Computed values

Within rev-vdW-DF2, subsurface F interstitial at the Si-terminated CoSi2(111) surface (F coverage of 2.0 atoms/nm², most favorable site 2.58 to 5.16 Å beneath the surface) is found to have a vertical position of F above the clean surface's outermost atoms of -3.66 Å, a closest fluorine–silicon contact distance of 1.83 Å, a closest fluorine–cobalt contact distance of 1.95 Å and a net Bader charge of F of -0.95 e. Within rev-vdW-DF2, subsurface interstitial F under the Pt(111) surface (2.1 F atoms/nm², most stable site up to 2.15 Å deep) (remark: metastable, as a structure with a displaced host atom lies lower) is found to have a vertical position of F above the clean surface's outermost atoms of -1.04 Å, a closest fluorine–platinum contact distance of 2.06 Å and a net Bader charge of F of -0.57 e.